First-principles data

1. Ag2CdSnS4 (space group I-42m), (102) surface, ending in Ag2CdSnS4 over Ag2CdSnS4, from the bulk band edges: r2SCAN+rVV10 ionization potential 5.92 eV
2. BaZnGeSe$_4$(1 1 0) surface (space group Ama2), terminated by 2 Se over BaZnGe, from the bulk band edges: HSE06 ionization potential 6.40 eV
3. RbCON$_4$H(0 1 0) surface (space group P-1), terminated by Rb over O, from the bulk band edges: r2SCAN ionization potential 4.42 eV
4. Mg(ClO4)2·2H2O (space group C2/m), (100) surface, ending in O over O and 2 H, from the bulk band edges: HSE06 ionization potential 9.36 eV